How well do first-principles methods describe wurtzite AlN (P63mc)?

Bulk modulus: calculated: SCAN 214 GPa; PBE+D3(BJ) 196.5 GPa; r2SCAN+rVV10 212 GPa; PBEsol, Reuss's bound at 300 K, on the crystal relaxed again in that 195 GPa; MACE-MPA-0+D3(BJ) (machine-learned potential) 178.3 GPa; MACE-MPA-0 (machine-learned potential) 175.6 GPa; GGA-PBE 193.3 GPa; LDA 210.9 GPa; PBE+D3 200.4 GPa; HSE 212.2 GPa; GGA-PBEsol 201.9 GPa; r²SCAN 210.6 GPa; PBE0 213 GPa; PET-OMat-S+D3(BJ) (machine-learned potential) 195.8 GPa | expt.: 201 GPa (ceramic, hot pressed, 1% porosity)
C66: calculated: optB86b-vdW 124 GPa; vdW-DF2 133 GPa; GGA-PBE 123 GPa; r2SCANh 138 GPa; PBE0 134 GPa; r²SCAN 135 GPa; HSE 133 GPa; vdW-DF-cx 122 GPa; LDA 126 GPa; GGA-PBEsol 121 GPa; r2SCAN+rVV10 134 GPa; r2SCAN+D3 135 GPa; r2SCAN0 141 GPa; PBE+D3 123 GPa | expt.: 131 GPa (single crystal, ultrasonic pulse-echo)
Electronic dielectric constant: calculated: r2SCAN, on the r2SCAN+rVV10 structure 4.2; r2SCANh 4.09; RPBE+D4 4.469; GGA-PBEsol 4.564; GGA-PBE 4.542; r2SCAN with independent particles and HSE06's gap 3.97; revPBE 4.555; PBE0 4.13; r²SCAN 4.2; B3LYP 4.05; PBE+D2 4.523; r2SCAN, on the r2SCAN+D4 structure 4.19; LDA 4.476; HSE 4.14 | expt.: 4.6